Au_2 on ML 1T-SnS2, lowest-energy geometry found, no chemical reaction with the support by PBEsol (remark: the same calculation in r2SCAN+rVV10 missed its lab check) -> energy per atom relative to the bulk metal 1.60 eV, binding energy per atom against free atoms (positive if bound) 2.13 eV
2-atom Co cluster on the β-Si3N4(10-10) surface terminated by 4.5 NH2 and 4.5 NH per nm², lowest-energy geometry found, no chemical reaction with the support by r²SCAN+rVV10 (remark: this method missed its lab check; may include a change of the surface itself; the reference is hcp Co, though this method puts fcc lower) -> energy per atom relative to the bulk metal 2.81 eV
Pd 6-atom cluster supported on TiN(111) with a complete O layer occupying the next layer of N sites, lowest-energy geometry found, no chemical reaction with the support by RPBE (remark: the same calculation in r2SCAN+rVV10 missed its lab check; the program warned about an electronic state; this method wrongly makes the bulk metal magnetic; an idealized termination) -> energy per atom relative to the bulk metal 1.34 eV
Co_3 cluster on α-cristobalite SiO2(101) (2.4 OSiMe3/nm², 2.4 OH/nm²), lowest-energy geometry found, no chemical reaction with the support by r²SCAN+rVV10 (remark: this method missed its lab check; may include a change of the surface itself; an atom lies within the surface; rests on an intact structure that is metastable against reacting with the surface; the flat form isn't level; the reference is hcp Co, though this method puts fcc lower) -> energy per atom relative to the bulk metal 2.86 eV
Ir 3-atom cluster on dimerized Si(100)-(2×1) carrying a single H on every dimer atom, lowest-energy isomer located, incl. any surface reaction by PBEsol (remark: the same calculation in r2SCAN+rVV10 missed its lab check; may include a change of the surface itself; an atom lies within the surface; it reacts with the surface, and a lower structure may well be missing) -> energy per atom relative to the bulk metal 0.75 eV, binding energy per atom against free atoms (positive if bound) 7.62 eV
clean RuAl(110) surface with an adsorbed Co_3 cluster, lowest-energy geometry found, no chemical reaction with the support by r²SCAN+rVV10 (remark: this method missed its lab check; the program warned about an electronic state; the slab's magnetism may be an artefact; the reference is hcp Co, though this method puts fcc lower) -> energy per atom relative to the bulk metal 0.74 eV
a 6-atom Ni cluster on monolayer MoTe2, lowest form found, unreacted with the surface by PBEsol (remark: the same calculation in r2SCAN+rVV10 missed its lab check; an atom lies within the surface; rests on an intact structure that is metastable against reacting with the surface) -> energy per atom relative to the bulk metal 1.44 eV, binding energy per atom against free atoms (positive if bound) 4.01 eV, energy to split into adsorbed clusters of 4 and 2 atoms -1.97 eV
W_4/TiO2(110) (rutile, clean surface), lowest-energy geometry found, no chemical reaction with the support by r²SCAN+rVV10 (remark: this method missed its lab check; depends on the slab's thickness) -> energy per atom relative to the bulk metal 2.82 eV, binding energy per atom against free atoms (positive if bound) 5.53 eV